Computed values

PBEsol gives Ni7Si in Fm-3m a density of states within about 0.4 eV of the Fermi level of 1.265 states/eV per atom, a spin polarisation near the Fermi level of -34.30 % and a largest spin moment on one atom of 0.528 μB.
rVV10 gives a sheet of WMo2ReSe8 in Pm (1 layer) a work function of 3.97 eV.
BEEF-vdW gives a (100)-cut slab of Ni5Pt2Fe2 (about 12 Å thick (on the ordered crystal's own axes)) a net moment of 1.08 μB/atom.
r2SCAN predicts that the point defect v_Ga[0] in rhombohedral GaZn2CuSe4 in R3m (32-atom cell) has a density of states within about 0.4 eV of the Fermi level of 0.301 states/eV per atom.